rev-vdW-DF2 gives tetragonal cerium dicarbide (I4/mmm) an a-axis length of 3.747 Å and a lattice constant c of 6.306 Å. When it is measured, a = 3.878, c = 6.488 Å.
r²SCAN predicts that 2H-MoSe2 (P63/mmc) (on the r2SCAN+rVV10 structure) has an electronic part of the relative permittivity (ε$_{el}$) of 12.9. Experiment gives MoSe2 (P63/mmc) an electronic permittivity of 17.1 (2H, in the basal plane, infrared reflectivity).